Simulation summary

Calculations on monoclinic VCu2LiSeS3 (Cm, no. 8) with PBEsol yield a polycrystalline transverse sound velocity of 1.959 km s⁻¹ and a Debye temperature Θ_D from the average sound velocity of 234.9 K.